Calculated properties

r²SCAN+rVV10 gives a Pca2_1 ZrO₂ (011) slab in vacuum (8 cation layers) (polar axis: c, adsorbed HCl: 1 per face, cell area: 38 Å²) (remark: the same calculation in HSE06 missed its lab check; it may have no barrier to the lower form; sensitive to the arrangement of H; only metastable; the k-mesh can miss a band edge) an IP (bulk VBM, P⁺ surface) of 7.35 eV and a bulk-referenced ionization potential of the negatively polarized surface of 9.18 eV.
one-shot HSE06 on r²SCAN+rVV10 orbitals and geometries gives a free-standing (001) film of 10 cation layers cut from rutile (P42/mnm) TiO2 (in-plane lattice relaxed, with areas as cut, bare) (remark: not checked against measurements; the k-mesh can miss a band edge) an IP (average of both sides) of 6.99 eV.